Simulation summary

Crystal	Symmetry	Method	Mean distance from the Se site to its first shell of neighbours [Å]
Mo2ZrSe8	C2/m	r²SCAN+D3(BJ)	2.440
HgCdBeSe3	Cm	hybrid DFT (HSE06)	2.402
Ga4CdSe7	C2/c	DFT (r2SCAN)	2.418
C2HgN2Se2	C2/m	HSE06+D3	1.809